Task: estimate the GGA-PBE result for MnFe3 [Cmmm].
Answer: theoretical electronic band gap 0.00 eV